Calculated properties

Compound	Space group	Case	Method	Remark	Bader charge on Na in the most stable configuration [e]	Na magnetic moment in the lowest-energy configuration [μB]	Relaxation volume in the lowest-energy state [Å³]	Nearest sodium-boron separation in the lowest-energy state [Å]	Nearest sodium-tantalum separation in the lowest-energy state [Å]
TaB2	P6/mmm	Na migration by the vacancy mechanism, on Ta's site, paired with a vacancy of Ta	DFT-r2SCAN	a structure wasn't relaxed in its final electronic state	0.79	0	-3.9	2.43	3.09